Within harmonic transition-state theory on RPBE//rev-vdW-DF2, CH3CH2OH(a) → CH3CH2O(a) + H(a) on Ru(0001) precovered with 0.6 p-cymene/nm² (1.59 nm² cell, cymene: p-cymene) (remark: any barrier to entering the layer is left out) is found to have a decadic logarithm of the reactive sticking coefficient at 300 °C in the absence of blocking by the layer of -9.3.
Within harmonic transition-state theory on optB88-vdW//rev-vdW-DF2, the reaction CH3OH* → CH2OH* + H* on Rh(211) precovered with 1.7 hfac per nm² (1.78 nm² cell, hfac: hexafluoroacetylacetonate) (remark: the same calculation in rev-vdW-DF2 missed its lab check on clean surfaces' barriers; the layer has a lower arrangement that the search missed; the layer rearranges into a higher form than its reference, and a lower one may exist; the search may have missed a lower arrangement of the layer; any barrier to entering the layer is left out) is found to have a decadic logarithm of the reactive sticking coefficient at 300 °C in the absence of blocking by the layer of 0.0.
the reaction chd* → cyclo[CH2CHCHCHCHCH]* + H* on Mo(110) precovered with 2.3 acac per nm² (1.75 nm² cell, acac: acetylacetonate, chd: 1,3-cyclohexadiene) was studied in harmonic transition-state theory on RPBE//rev-vdW-DF2 (remark: the layer has a lower arrangement that the search missed; any barrier to entering the layer is left out; may be too fast, as any rise to the separated fragments isn't counted), where its decadic logarithm of the reactive sticking coefficient at 300 °C in the absence of blocking by the layer equals -15.5.
Within harmonic transition-state theory on RPBE//rev-vdW-DF2, the reaction Ir(acac)(CO)2* → Ir(CO)2* + acac* on Ir(111) precovered with 7.4 O per nm² (1.61 nm² cell, acac: acetylacetonate) (remark: the barrier may be far too high, as the path may not begin at the reactant's lowest pose; DFT didn't follow the whole path; may be too fast, as any rise to the separated fragments isn't counted) is found to have a decadic logarithm of the reactive sticking coefficient at 300 °C in the absence of blocking by the layer of -26.2.